monoclinic zirconium(IV) oxide in P2₁/c, no. 14, O self-interstitial, net spin 1 μB at charge -1 and 0 μB at charge -2
functional: HISS
remark: one charge is never the lowest (negative U); the host also self-traps holes; from an extrapolated curve; such barriers missed their lab check, and real ones can be far lower
classical hole capture barrier at charge -2 from the configuration coordinate diagram: 0.14 eV